Calculated properties

| formula | space group | method | result |
|---|---|---|---|
| Ga<sub>4</sub>Sc | Imma | DFT (r2SCAN) | shortest Ga–Ga distance 2.56 Å; minimum Sc–Ga interatomic distance 2.86 Å |
| AsNa<sub>4</sub>S<sub>8</sub>Sc<sub>3</sub> | R-3m | DFT (r2SCAN) | minimum As–S interatomic distance 2.59 Å; minimum Sc–S interatomic distance 2.60 Å; minimum Na–S interatomic distance 2.85 Å |
| Ag<sub>3</sub>Cs<sub>4</sub>F<sub>12</sub>Tl | Im-3m | DFT (r2SCAN) | minimum Tl–F interatomic distance 2.16 Å; minimum Ag–F interatomic distance 2.25 Å; minimum Cs–F interatomic distance 3.18 Å |
| Ga<sub>6</sub>RhTi<sub>5</sub> | Immm | DFT (r2SCAN) | minimum Rh–Ga interatomic distance 2.71 Å; minimum Ti–Ga interatomic distance 2.73 Å; shortest Ti–Ti distance 2.77 Å |